{"formula": "zinc-blende gallium arsenide", "sg": "F4̄3m", "case": "tin-on-gallium substitution", "xc": "DD-RSH-CAM + a hydrogenic model with r²SCAN's band mass", "remark": "spin-orbit coupling matters here, and is left out; this method missed its lab check", "(1+/0) charge transition level above the VBM [eV]": 1.57, "(1+/0) charge transition level below the CBM [eV]": 0.00, "measured": "GaAs (F-43m): defect level below the conduction band = 0.0058 eV (for Sn, donor), defect level below the conduction band = 5.8 meV (for Sn, donor, Ga site)"}
{"formula": "OH-terminated amorphous HfO₂ (6.7 OH nm⁻²)", "case": "Hf atom (bonded to 3 N and 5 C, and to O of the surface) of intact adsorbed HfCp(NMe2)3, at a coverage of 0.84/nm²", "xc": "HSE06 ΔSCF on r²SCAN+rVV10 geometries", "remark": "its lab check passed, but had no case like this; one small patch, and a learned potential made the glass; at best metastable, as a reacted form is lower; a bond of the surface opens; less sure for a transition metal in a compound", "EB(Hf 4f7/2) − EB(substrate Hf 4f7/2) [eV]": 0.12}
{"formula": "In-Ga-Zn oxide (amorphous, 5:1:6 metal atomic ratio)", "case": "O atom (bonded to 2 In and 1 Zn; 2.76 Å from the defect) at an O vacancy holding one H (charge -1; as H on metal; the missing O was bonded to 3 In; nearest metals In at 1.9 Å, In at 2.2 Å, In at 2.4 Å, In at 2.5 Å and Ga at 3.6 Å)", "xc": "LAK on r²SCAN geometries", "remark": "such values missed their lab check; a learned potential made the glass; it may ionize in a larger cell; metals trap two of the electrons, and in HSE06 such forms are almost never as stable as charge +1; includes a lasting rearrangement of the glass", "¹⁷O quadrupole coupling C_Q (eQV_zz/h) [MHz]": 4.82}
{"formula": "otherwise bromine-covered silicon (001)-(2×1) surface", "case": "reaction SiH2Cl2(g) → SiH2Cl* + Cl* (dissociative adsorption) at the two atoms of one dimer (bare Si and bare Si), 2.36 nm² supercell", "xc": "transition-state theory on HSE06-D3(BJ)//r²SCAN+rVV10 with a CCSD(T) cluster correction", "remark": "r2SCAN+rVV10 missed its lab check on barriers", "log₁₀ of the first-order rate constant for reaction from the adsorbed state, in s⁻¹, at 800 °C": 11.2, "log₁₀ of the first-order rate constant for reaction from the adsorbed state, in s⁻¹, at 1000 °C": 11.4}
{"formula": "L12 Pt₃Ag", "sg": "Pm3̄m", "xc": "r²SCAN + spin-orbit coupling + Boltzmann transport", "remark": "the same calculation in r2SCAN missed its lab check", "phonon-limited electrical resistivity at 295 K [μΩ·cm]": 13.6, "phonon-limited electrical resistivity at 373 K [μΩ·cm]": 17.2, "phonon-limited electrical resistivity at 673 K [μΩ·cm]": 30.1}
{"formula": "hydroxylated wurtzite ZnO(0001) (5.6 bridging OH/nm²)", "case": "surface O atom (bonded to H and Zn, and to In of the adsorbate; donating an H bond to O; 0.6 Å above the adsorbate-free surface's top heavy atom; one of 2 alike) beside reacted InMe3 (split into C2H6In (on O) and CH3 (on Zn)), at a coverage of 0.92/nm²", "xc": "PBEsol ΔSCF on r²SCAN+rVV10 geometries", "remark": "its lab check passed, but had no case like this; the slab has an unscreened polarization field; the slab's own field lowers the top's lines by roughly 0.2 eV against the substrate's; other products may be lower", "EB(O 1s) (adsorbate-free surface E_vac = 0, calibrated to one experimental line) [eV]": 534.32, "EB(O 1s) − EB(substrate O 1s) [eV]": 0.79}
{"formula": "In-Ga-Zn oxide (amorphous, 3:2:1 metal atomic ratio)", "case": "O atom (bonded to 3 In and 1 Ga; 2.72 Å from the defect) at an O vacancy (charge 0; the missing O was bonded to 2 In and 2 Ga; nearest metals In at 1.9 Å, Ga at 2.2 Å, In at 2.3 Å, Ga at 2.4 Å and In at 2.9 Å)", "xc": "LAK on r²SCAN geometries", "remark": "such values missed their lab check; a learned potential made the glass", "¹⁷O quadrupole coupling C_Q (eQV_zz/h) [MHz]": 1.57}
{"formula": "symmetrical tilt grain boundary (336̄7)[11̄00] in hcp ruthenium", "xc": "DFT (r2SCAN)", "remark": "not checked against measurements", "interfacial work of separation [J m-2]": 5.11}
{"formula": "elementary step CH₂NH* → CH₂N* + H* on the Si-terminated (011) surface of MnP-type RhSi (axes b < a < c)", "xc": "harmonic transition-state theory on r²SCAN+rVV10//rev-vdW-DF2", "remark": "the same calculation in rev-vdW-DF2 missed its lab check on barriers", "decadic logarithm of the forward rate coefficient in s⁻¹ at 200 °C": 4.0, "decadic logarithm of the forward rate coefficient in s⁻¹ at 300 °C": 5.9, "decadic logarithm of the forward rate coefficient in s⁻¹ at 400 °C": 7.2, "common logarithm of the rate constant of the back reaction in s⁻¹ per site, at 300 °C and unit coverages": 6.4, "log10 of the reactive sticking coefficient at 300 °C": 0.0}
{"formula": "methylated a-SiO₂ (SiOCH model) with 2.8 Si-CH₃ and 1.4 OH per nm²", "case": "inhibitor layer of bis(dimethylamino)dimethylsilane (bound by SiMe2(NMe2)2 + H* → SiC4H12N* + C2H7N), surface cell area 1.45 nm²", "xc": "ωB97M-V//r²SCAN+rVV10", "remark": "r2SCAN+rVV10 missed its lab check on layers' densities and losses; another form might fill its gaps; one patch of a glass that a learned potential made; the slab may have a lower form", "reaction energy per added molecule from 0 to 0.7 per nm² [eV]": -1.17, "reaction energy per added molecule from 0.7 to 1.4 per nm² [eV]": 0.11}
{"formula": "saddle point for the gas-phase Ta(CH₃)₃Cl₂ + SiH₂Cl₂ → Ta(CH₃)₂Cl₃ + SiH₂ClCH₃ ligand-exchange reaction", "case": "via the spin-singlet route", "xc": "ωB97X-D3(BJ)", "abs(ν_imag) [cm^-1]": 215, "overall charge on the first reactant's atoms by Hirshfeld (stockholder) partitioning [e]": 0.05}
{"formula": "CH₃CH₂CH₃ on Ni(111)", "xc": "rev-vdW-DF2", "intramolecular C–C bond length of the adsorbed species [Å]": 1.52}
{"formula": "B–O bond scission by HF(aq) in the B(OH)₂-OSi(OH)₃ cluster model of borosilicate glass", "case": "1 M etchant, 3 more waters treated explicitly, associative channel, distinct from the lowest-lying path found", "xc": "ωB97M-V/C-PCM//B3LYP-D4", "remark": "this method missed its lab check", "largest free energy barrier at 25 °C measured from the reactants or any preceding minimum [kJ mol⁻¹]": 50.1}
{"formula": "low-density a-InGaZnO₄ model with ρ = 5.24 g·cm⁻³", "case": "Ga atom (bonded to 4 O at 1.83 to 1.89 Å) (the higher in coupling of 2 such), pristine structure from quench run 4", "xc": "DFT (r2SCAN)", "remark": "such values missed their lab check; a learned potential made the glass", "⁷¹Ga NMR quadrupolar coupling parameter C_Q [MHz]": 15.5, "quadrupolar asymmetry parameter ηQ": 0.43}
{"formula": "gaseous MoCl2Br", "case": "name: bromodichloromolybdenum", "xc": "ωB97X-D3(BJ)", "zero point energy (ZPE) [eV]": 0.088}
{"formula": "gas-phase electron-impact dissociative ionization CF₃NO + e⁻ → CF₃N⁺ (rearranged) + O + 2e⁻", "case": "parent molecule: trifluoronitrosomethane", "xc": "B2GP-PLYP-D3(BJ)//ωB97X-D3(BJ)", "remark": "this method's mean absolute error is over its lab check's limit", "0 K thermochemical limit for the reaction [eV]": 16.15}
{"formula": "aqueous-phase reaction between CH₃C(O)OOH and GeF₃(SnH₃) forming CH₃COOH and GeF₃(OSnH₃)", "case": "undissociated solutes at 1 mol L⁻¹ in pure water, no explicit solvent molecules", "xc": "LC-ωPBE-D3(BJ)/SMD//B3LYP-D4", "remark": "checked against only a few measurements", "G(products) − G(reactants) at 25 °C [kJ mol⁻¹]": -329.4}
{"formula": "amorphous ZrO2 on amorphous Al2O3", "case": "O vacancy (charge 0; 3.1 Å into the amorphous ZrO2 from the interface; nearest its centre are Zr at 2.4 Å, O at 2.5 Å and Zr at 2.5 Å) in a stack", "xc": "PBEsol on HSE06 geometries", "remark": "atoms' shifts narrowly missed their lab check; one small model of the interface; includes a wider rearrangement of the stack", "defect-induced Zr 3d core-level binding-energy shift without final-state effects, for an individual atom 2.4 Å from the defect centre [eV]": 0.14, "defect-induced O 1s core-level binding-energy shift without final-state effects, for an individual atom 2.5 Å from the defect centre [eV]": 0.15, "defect-induced Zr 3d core-level binding-energy shift without final-state effects, for an individual atom 2.5 Å from the defect centre [eV]": -0.74, "defect-induced O 1s core-level binding-energy shift without final-state effects, for an individual atom 2.6 Å from the defect centre [eV]": -0.11, "defect-induced O 1s core-level binding-energy shift without final-state effects, for an individual atom 2.9 Å from the defect centre [eV]": 0.36, "defect-induced chemical shift of the oxygen 1s binding energy (initial state, one atom, lower-valued of 2 environments at 3.0 Å from the defect centre) [eV]": -0.16}
{"formula": "sinoite (disilicon dinitride oxide)", "case": "vacancy-hydrogen pair (V_{N}–Hᵢ), charge -1, spin 1/2, about C1 symmetry, nucleus: N with 3 Si at 1.71 to 1.78 Å, 3.21 Å from the atom with the most spin", "xc": "hybrid DFT (HSE06)", "remark": "this charge is never the stable one", "¹⁴N A-tensor eigenvalue of smallest magnitude [MHz]": 28.5, "¹⁴N HFC principal value Aii (second largest in magnitude) [MHz]": 29.0, "principal ¹⁴N hyperfine coupling constant of largest magnitude [MHz]": 35.4, "core-polarization contribution to the ¹⁴N isotropic hyperfine coupling constant [MHz]": -1.36}
{"formula": "reaction Rh(C2H4)2(Cp)* → Rh(cyclo[CCHCHCHCH])(C2H4)2* + H* on Rh(111) precovered with 5.1 H per nm²", "case": "supercell area of 1.57 nm²", "xc": "RPBE//rev-vdW-DF2", "change in transition-state energy from the clean surface, with both energies relative to the gas [eV]": 0.02}
{"formula": "gaseous SnH", "case": "name: tin monohydride", "xc": "PBE0-D3(BJ)//ωB97X-D3(BJ)", "remark": "not checked against measurements", "first vertical ionization energy [eV]": 7.35, "first adiabatic ionization energy [eV]": 7.35, "E(neutral) − E(anion) with both at the neutral equilibrium geometry [eV]": 1.19, "electron affinity E(optimized neutral) − E(optimized anion) [eV]": 1.21, "anion VDE [eV]": 1.20}
{"formula": "D019 Al₃Y", "case": "(101̄0) single crystal, transport along [0001], fully diffuse surface scattering (p = 0)", "xc": "r²SCAN + a Boltzmann size-effect model", "remark": "not checked against measurements; its bulk resistivity comes from a calculation that missed its lab check", "electrical resistivity at T = 295 K for a square cross-section interconnect line with 5 nm width [μΩ·cm]": 19.0, "electrical resistivity at T = 295 K for a square cross-section interconnect line with 10 nm width [μΩ·cm]": 14.5, "electrical resistivity at T = 295 K for a square cross-section interconnect line with 20 nm width [μΩ·cm]": 12.0}
{"formula": "isolated neutral Zn–Os diatomic system", "case": "most stable electronic state found within the spin-unrestricted approach", "xc": "scalar-relativistic ωB97M-V", "remark": "unlike r2SCAN's", "number of spin-up minus spin-down electrons with the atoms 1.4 Å apart": 0.00, "number of spin-up minus spin-down electrons with the atoms 1.8 Å apart": 2}
{"formula": "isolated slab with 8 metal-atom layers built from bulk P21/c Hf₀.₅Zr₀.₅O₂ in the (110) orientation", "case": "hafnium planes alternating with zirconium planes, each surface carrying 1 NH in place of 1 O per 38 Å² cell", "xc": "r²SCAN+rVV10", "remark": "not checked against measurements; sensitive to the arrangement of H", "effective CN in cation plane 1, counted from the surface of higher vacuum energy": 5.3, "effective CN in cation plane 2, counted from the surface of higher vacuum energy": 6.5, "effective CN in cation plane 3, counted from the surface of higher vacuum energy": 6.7, "effective CN in cation plane 4, counted from the surface of higher vacuum energy": 6.7, "effective CN in cation plane 5, counted from the surface of higher vacuum energy": 6.7, "effective CN in cation plane 6, counted from the surface of higher vacuum energy": 6.7}